Calculated properties

formula & space group & case & functional & remark & result \\
\hline
cubic Mg$_{2}$Ge & - & - & r2SCAN meta-GGA & - & volume per atom 21.5 Å3/atom \\
ZnBi & Pbca & (001) surface, 8.2 Å film & r2SCAN meta-GGA & doubtful: it includes the strain energy of another functional's geometry & surface energy 0.25 J m-2 \\